Computed values

formula & symmetry & method & density [g/cm³] & energy above competing phases [meV/atom] & cohesive energy [eV/atom] \\
\hline
BeSiP$_{2}$ & P$\bar{4}$m2, tetragonal & DFT (r2SCAN) & 2.47 & 8 & 4.25 \\